Simulation summary

VSe2 (space group Cmce) | r²SCAN+D3(BJ) | largest atomic spin magnetic moment: 1.102 Bohr magnetons
Ag3Al (space group C2/m), Cd substituting for Al, 1 in 8 | DFT-PBEsol | electronic density of states near the Fermi level (within about 0.4 eV): 0.280 states/eV per atom
W2PdPt5 (space group C222) | DFT-HSE06 | calculated band-gap energy: 0.00 eV
Be2SnGeP4 (space group I-4), (100) surface, 10.5 Å film | DFT-PBEsol (remark: doubtful: the cells may differ in a second way, such as a distortion that only some of them made, so their differences needn't come from the stated change) | γ_surf: 1.06 J/m²